DFT results

| Compound | Space group | System | Method | Result | measured |
|---|---|---|---|---|---|
| Zn2ZrTiN4(101) slab | No. 7 | - | r2SCAN | E_surf 1.39 J/m2 | - |
| Zn3In3Sn2P6 | No. 217 | - | r2SCAN | density 4.84 g/cc; energy relative to the most stable decomposition products 198 meV atom⁻¹; atomization energy per atom 2.84 eV atom⁻¹ | - |
| AgZnPSe4(100) slab | No. 82 | - | r²SCAN+rVV10 | ionization energy 5.87 eV | - |
| B2 ScCu | Pm-3m | - | r²SCAN+rVV10 | heat of formation -0.26 eV atom⁻¹ | - |
| Cs4GaAlBi4 | No. 11 | start: r²SCAN | GW (G0W0 from r²SCAN) | theoretical bandgap energy 1.62 eV | - |
| InAsSe3 | No. 156 | - | HSE06 with spin-orbit coupling where it matters, at 300 K | HSE06 electron DOS mass 0.25 m_e | - |
| TaMnCo2 | No. 225 | - | r2SCAN | total magnetic moment per atom 1.50 μB/atom | - |
| KI | Pm-3m | - | HSE06 | theoretical bandgap energy 4.41 eV | KI (rocksalt, Fm-3m): band gap = 6.0 eV |
| scheelite-type PbWO4 | - | - | r²SCAN+U | total magnetic moment per atom 0.00 μB/atom | - |
| Y3MnNi8 | R3m | - | phonons alone in PBEsol, with the spins held in order, at 300 K | electronic mean free path ℓ (300 K, phonon scattering only) 6.7 nm; ρph(300 K) 34.00 μΩ-cm | - |
| TlSn2AsTe2 | No. 164 | - | r²SCAN+rVV10 | average volume per atom 29.4 Å^3/atom | - |
| ZnBeP2ON4 | No. 36 | - | HSE06 | theoretical bandgap energy 4.23 eV | - |
| half-Heusler TiNiSb(110) slab | - | treated as non-magnetic | LDA | WF 4.60 eV | - |
| Al6TeO12 | No. 2 | - | HSE06 | theoretical Eg^SOC 4.47 eV; density 4.28 g/cc; energy relative to the most stable decomposition products 35 meV atom⁻¹ | - |
| Cs2CuTaSe4 | No. 70 | - | HSE06 | theoretical min. direct gap 3.20 eV | - |
| Sc3Os3Ge2B | No. 189 | - | r2SCAN | highest zone-centre vibrational wavenumber excluding the longitudinal-optical (LO) shift 514 cm^-1 | - |
| Sc3SiSe2(150) slab | No. 71 | - | r2SCAN | WF 3.34 eV | - |
| HfTiSn2O6 | No. 160 | - | r2SCAN | G-modulus 45 GPa; Young modulus 122 GPa | - |
| pyrite-type OsSe2 | - | - | r2SCAN | bulk modulus B 172 GPa | - |
| Ca2HfZrS6 | No. 14 | - | r2SCAN | total magnetic moment per atom 0.00 μB/atom | - |
| GaAlSi2Se2(10-11) slab | No. 164 | - | r²SCAN+D4 | E_surf 0.97 J/m2 | - |
| Zn2Mo3O8 | No. 186 | - | r2SCAN | bulk modulus B 192 GPa | - |
| AgCuCdSiSe4(103) slab | No. 82 | - | r2SCAN | E_surf 0.38 J/m2 | - |
| Bi5Sb3C6H12Te10Cl4 | No. 1 | - | HSE06 | theoretical bandgap energy 1.01 eV | - |
| GeIrS | No. 14 | - | TASK | theoretical TASK lowest direct band gap minus fundamental band gap 0.82 eV | - |
| ScTaMn3Co | No. 198 | - | r2SCAN | total magnetic moment per atom 1.34 μB/atom | - |
| Li2Zn2InGaP4 | No. 115 | - | HSE06 | heat of formation -0.54 eV atom⁻¹ | - |
| Ba2HfTiO6(211) slab | No. 225 | - | r2SCAN | E_surf 1.26 J/m2 | - |
| Ru2ZnGa4Ge | No. 84 | temperature: 600, bands: hse06, carriers: holes, doping: 19 | strained cells' levels (r²SCAN, without spin-orbit coupling) | hole deformation potential 1.4 eV | - |
| Co3PtGa4 | No. 123 | - | r²SCAN, with independent particles | film extinction coefficient at 193 nm 2.59; optical constant n of the film at a wavelength of 193 nm 2.50; layer thickness d (OD = 3, λ = 193 nm) 39 nm | - |
| Cs2HgSnSe4 | No. 121 | - | r²SCAN+rVV10 | heat of formation -0.90 eV atom⁻¹ | - |
| Sc2Ir5InB2 | No. 127 | - | r²SCAN, with independent particles | film extinction coefficient at 193 nm 2.17; optical constant n of the film at a wavelength of 193 nm 1.78; layer thickness d (OD = 3, λ = 193 nm) 49 nm | - |